Simulation summary

According to rev-vdW-DF2, the reaction HCOOH* → HCO* + OH* on Rh(211) precovered with 1.7 (EtCp) per nm² (1.78 nm² cell) (remark: not checked against measurements) has a surface reaction energy ΔE, each adsorbate in its own cell of -0.55 eV.
At the ωB97M-V/SMD//B3LYP-D4 level, the aqueous cleavage of the Ge-O bond of Ge(SiH3)3-OH (a cluster model of SiGe) by acid hydrolysis with H3O⁺ (3 further explicit waters, etchant at 1 mol/L, associative path) (remark: this method missed its lab check) shows a gas-phase electronic contribution to the activation free energy at 25 °C of -61.3 kJ mol⁻¹, a continuum solvation correction ΔΔG_solv to the free-energy barrier at 25 °C of 38.7 kJ mol⁻¹, a zero-point correction to the Gibbs free energy barrier at 25 °C of 2.1 kJ mol⁻¹, a thermal enthalpy component of the free energy barrier at 25 °C of -1.6 kJ mol⁻¹ and an entropy correction (-TΔS) to the Gibbs activation energy at 25 °C of 57.2 kJ mol⁻¹.
According to DD-PBE0 on HSE06 geometries, the Ga_Zn–Li_Zn pair in InGaZnO4 (IGZO) (#10) (Ga and Zn ordered in rows, charge +1, spin 1/2, about C1 symmetry, nucleus: Zn with 4 O at 1.96 to 2.04 Å, 2.04 Å from the atom with the most spin) (remark: the isotropic part lacks core polarization) has a ⁶⁷Zn isotropic hyperfine interaction A_iso of -13.5 MHz and a b(⁶⁷Zn) (hyperfine convention A∥ = a + 2b) of -0.72 MHz.
At the rev-vdW-DF2 level, Al(N(CH3)2)Br adsorbed on Al-terminated D023-ZrAl3(110) shows a nearest surface Zr distance from adsorbate Al of 2.74 Å, a d_min(Al_ads-Al_surf) of 2.80 Å, a nearest surface Al distance from adsorbate N of 2.03 Å, an aluminum–bromine bond length in the adsorbate of 2.33 Å, an aluminum–nitrogen bond length in the adsorbate of 1.96 Å and a carbon–nitrogen bond length in the adsorbate of 1.48 Å.
At the transition-state theory on r2SCAN+rVV10 level, the reaction Si-CH3 + CH3OH → Si-OCH3 + CH4 of one molecule with one Si-CH3 bond in porous organosilica glass (SiCOH) with Me/Si = 2/3 (simulation cell: Si27C18O45H54) (site selected for a low-lying product state, Si–C distance 1.85 Å, first shell of 3 O and 1 C for the attacked Si, 3 H and 1 Si for the leaving C, Si–C–neighbor angles 111°, 111°, 112°) (remark: not checked against measurements; the glass is a bond-switching model; no tunnelling or back reaction) shows a log10 of the pre-exponential factor in s⁻¹ at 900 °C, including the zero-point contribution of 11.5.
At the PBEsol (partly with r2SCAN force constants) + T-matrix and Boltzmann transport level, S_Sb in AlSb (aluminum antimonide) (#216) (charge state +1, free-carrier scattering neglected, defect concentration 1 × 10²⁰ cm⁻³) (remark: the same calculation in r2SCAN missed its lab check on dopants that give free carriers; the defect's scattering is probably a little low) shows a 200 K lattice thermal conductivity of 37.5 W/(m K), a 400 K lattice thermal conductivity of 19.6 W/(m K) and a 600 K lattice thermal conductivity of 13.0 W/(m K).
According to r2SCAN ΔSCF, a Ga atom (neighbours O at 1.84, 1.86 and 1.89 Å; H at 1.59 Å; nearest metal Ga at 3.06 Å; 1.59 Å from the defect) at an O vacancy holding one H (charge -1; as H on metal; the missing O was bonded to 1 In and 3 Ga; nearest metals Ga at 1.8 Å, Ga at 2.0 Å, In at 2.5 Å, Ga at 2.5 Å and Ga at 3.1 Å) in amorphous oxide with a metal composition of In:Ga:Zn = 1:4:1 (remark: not checked against measurements; a learned potential made the glass; metals trap two of the electrons, and in HSE06 such forms are almost never as stable as charge +1; without the cell's charged background, about 0.2 eV higher per unit of positive charge) has a Ga 2p core-level shift (CLS) from the mean Ga binding energy in the pristine film of -0.11 eV.
According to rev-vdW-DF2, atomic Cl adsorbed on Si-terminated tetragonal WSi2(112) precovered with 8.0 Cl per nm² (1.24 nm² cell) (remark: the surface itself rearranges; the layer rearranges into a lower form than its reference; the layer has a lower arrangement that the search missed; may include a further rebuilding of the surface) has a nearest surface Si distance from adsorbate Cl of 2.09 Å.
According to PBEsol on rescaled r2SCAN geometries, a freestanding [100]-oriented nanowire, 1.47 nm in diameter, of TiSi2 (titanium disilicide) (#63) (modeled as a periodic Ti14Si28 cell of 42 atoms) (remark: not checked against measurements) has an E − E_bulk per atom at 0 K of 0.510 eV/atom and an energy relative to bulk, normalised to the nominal surface area (T = 0 K) of 2.14 J m⁻².
According to r²SCAN, Sc_Ni in Ni2Si (dinickel silicide) (#62) (most stable of the symmetry-inequivalent sites, chemical-potential limits from the pure elements or the onset of spontaneous vacancies, other compounds neglected) (remark: not checked against measurements) has a solution energy of Sc under Ni-rich conditions, relative to bulk Sc of 0.50 eV and a solution energy of Sc under Si-rich conditions, relative to bulk Sc of -0.29 eV.
According to r²SCAN, the C_O–Si_Hf pair in ordered Hf0.5Zr0.5O2 (#7) (polar orthorhombic polymorph, (001) planes occupied alternately by hafnium and zirconium, defect of net charge +2 at the oxygen position 2.12 to 2.24 Å from 2 Hf and 2.15 to 2.26 Å from 2 Zr) (remark: such values missed their lab check, which had only other elements) has an initial-state ΔBE(Zr 3d) vs. defect-free crystal (single atom at r = 2.8 Å from defect center) of -0.05 eV, an initial-state ΔBE(Hf 4f) vs. defect-free crystal (single atom at r = 3.0 Å from defect center) of 0.26 eV, an initial-state ΔBE(Zr 3d) vs. defect-free crystal (single atom at r = 3.3 Å from defect center) of 0.12 eV, an initial-state ΔBE(Zr 3d) vs. defect-free crystal (single atom at r = 3.5 Å from defect center) of 0.28 eV, an initial-state ΔBE(Zr 3d) vs. defect-free crystal (single atom at r = 3.6 Å from defect center) of 0.58 eV and an initial-state ΔBE(Hf 4f) vs. defect-free crystal (single atom at r = 3.7 Å from defect center) of 0.47 eV.
At the HSE06 level, C on O's site with added H near the interface of amorphous SiO2 on β-Ga2O3(-201) (3.2 Å into the β-Ga2O3 from interface 1) (remark: one site in one model; includes a wider rearrangement of the stack; an unsure charge correction; the passivant doesn't stay bonded at the defect; its depth differs with its charge; not checked against measurements) shows a binding energy (positive if bound) relative to interstitial H 5.2 Å into the β-Ga2O3 (Fermi level at mid-gap of β-Ga2O3) of 2.29 eV.
According to r2SCAN+rVV10, α-cristobalite SiO2(101), reconstructed and bearing NH2, with 1.2 HCl nm⁻² adsorbed (1.63 nm² supercell) (remark: the surface is metastable, as it has a lower form) has a ΔE_vac vs. the unmodified surface (referenced to the potential deep in the slab) of 1.09 eV.
At the r2SCAN molecular dynamics level, the recoil ejection of Mo from the surface of adsorbate-free Mo(211) (θ = 0° kick along the outward normal to Mo, 9.333 eV, anchored by 12 Mo-Mo bonds, 1.05 Å below the highest atom, 0.97 nm² cell, 0 K, single trajectory) shows a molybdenum height increase Δh at 107.24 fs of 3.52 Å, a molybdenum height increase Δh at 132.96 fs of 4.05 Å, a molybdenum height increase Δh at 164.48 fs of 4.58 Å, a molybdenum height increase Δh at 200.41 fs of 5.07 Å and a molybdenum height increase Δh at 242.41 fs of 5.56 Å.
According to r²SCAN, the C_O–Sc_Hf pair in monoclinic hafnium oxide (#14) (global-minimum configuration found for each charge state) (remark: the spin is unsure; not checked against measurements) has a defect relaxation volume in charge state +1 at EF = E_VBM of 0.2 Å^3 and an Ω_rel for q = +1 with EF at the conduction-band minimum of 1.1 Å^3.
According to ωB97M-V//ωB97X-D3(BJ), the gas-phase dissociation LaH(OiPr)2⁺ (rearranged) → La(OiPr)2⁺ + H (remark: not checked against measurements) has a ΔE of dissociation at 0 K of 0.76 eV.